r²SCAN, of the electrons alone, at long wavelengths predicts that O$_{5}$Pr$_{4}$Se (Cm) has a refractive index (RI) of 2.183 and a birefringence Δn of 0.025.